DFT-r2SCAN predicts that a (100)-oriented Al5P3Sb2 surface (I-4m2) (d_slab = 8.1 Å) (remark: doubtful: it includes the strain energy of another functional's geometry) has a surface energy of 0.77 J/m². DFT-r2SCAN gives the (001) surface of alpha-CsReO4 (I41/amd) (7.3 Å film) a surface energy of 0.14 J/m².